DFT results

Crystal; Symmetry; Theory; Result
orthorhombic CaLa₃Ag₂; Pmc2₁; DFT (r2SCAN); "5d orbital population per La atom (occupied states) 2.4; occupied La 5d band center relative to the Fermi level -1.18 eV; 4f orbital population per La atom (occupied states) 0.1; occupied La 4f band center relative to the Fermi level -1.18 eV; 4d orbital population per Ag atom (occupied states) 9.7; occupied Ag 4d band center relative to the Fermi level -5.11 eV"
hexagonal Sb2Te; P-3m1; r2SCAN+rVV10; "5s orbital population per Sb atom (occupied states) 1.8; occupied Sb 5s band center relative to the Fermi level -9.47 eV; 5p orbital population per Sb atom (occupied states) 3.0; occupied Sb 5p band center relative to the Fermi level -3.69 eV; 5s orbital population per Te atom (occupied states) 1.9; occupied Te 5s band center relative to the Fermi level -11.84 eV"
Sr2IrO4; I41/acd; DFT (r2SCAN); "5d orbital population per Ir atom (occupied states) 6.7; occupied Ir 5d band center relative to the Fermi level -3.70 eV; 2p orbital population per O atom (occupied states) 5.1; occupied O 2p band center relative to the Fermi level -3.87 eV"
SrSnS2; Pmn21; r2SCAN+rVV10; "5s orbital population per Sn atom (occupied states) 1.9; mean energy of the filled tin 5s states measured from the valence band edge -5.83 eV; 5p orbital population per Sn atom (occupied states) 1.7; 3p orbital population per S atom (occupied states) 5.0; mean energy of the filled sulfur 3p states measured from the valence band edge -3.01 eV"
orthorhombic KTl₂CaCl₅; Cmc2₁; r2SCAN+rVV10; "3p orbital population per K atom (occupied states) 6.0; mean energy of the filled potassium 3p states measured from the valence band edge -12.08 eV; 6s orbital population per Tl atom (occupied states) 1.9; mean energy of the filled thallium 6s states measured from the valence band edge -3.17 eV; 6p orbital population per Tl atom (occupied states) 0.7; 3p orbital population per Cl atom (occupied states) 5.6"
hexagonal Ba₂Pt₇In₁₂; P6̄; DFT (r2SCAN); "5p orbital population per Ba atom (occupied states) 5.9; occupied Ba 5p band center relative to the Fermi level -13.59 eV; 5d orbital population per Pt atom (occupied states) 9.1; occupied Pt 5d band center relative to the Fermi level -3.32 eV; 5s orbital population per In atom (occupied states) 1.1; occupied In 5s band center relative to the Fermi level -5.83 eV"
triclinic C₁₁H₁₃N₅O₄S; P1̄; r2SCAN+rVV10; "2p orbital population per N atom (occupied states) 3.7; mean energy of the filled nitrogen 2p states measured from the valence band edge -4.82 eV; 3p orbital population per S atom (occupied states) 1.5; mean energy of the filled sulfur 3p states measured from the valence band edge -7.91 eV"
tetragonal Sr₄PtAu; P4/mmm; DFT (r2SCAN); "5d orbital population per Pt atom (occupied states) 9.6; occupied Pt 5d band center relative to the Fermi level -3.05 eV; 5d orbital population per Au atom (occupied states) 9.9; occupied Au 5d band center relative to the Fermi level -4.96 eV"
orthorhombic MnUO₄; Imma; r2SCAN+U; "3d orbital population per Mn atom (occupied states) 5.1; mean energy of the filled manganese 3d states measured from the valence band edge -2.92 eV; 6d orbital population per U atom (occupied states) 1.6; mean energy of the filled uranium 6d states measured from the valence band edge -4.91 eV; 5f orbital population per U atom (occupied states) 2.4; mean energy of the filled uranium 5f states measured from the valence band edge -3.24 eV"
monoclinic KPd₂Bi₂; C2/m; r2SCAN+rVV10; "6p orbital population per Bi atom (occupied states) 3.4; occupied Bi 6p band center relative to the Fermi level -2.95 eV"
trigonal La₆FeGe₂S₁₄; P3; DFT (r2SCAN); "5d orbital population per La atom (occupied states) 1.7; 4f orbital population per La atom (occupied states) 0.2; mean energy of the filled lanthanum 4f states measured from the valence band edge -2.31 eV; 3d orbital population per Fe atom (occupied states) 6.3; mean energy of the filled iron 3d states measured from the valence band edge -3.19 eV; 4s orbital population per Ge atom (occupied states) 1.1"
orthorhombic Y₃PSe₂; Immm; DFT (r2SCAN); "4d orbital population per Y atom (occupied states) 2.1; 3p orbital population per P atom (occupied states) 3.9; occupied P 3p band center relative to the Fermi level -3.56 eV; 4p orbital population per Se atom (occupied states) 4.6; occupied Se 4p band center relative to the Fermi level -5.01 eV"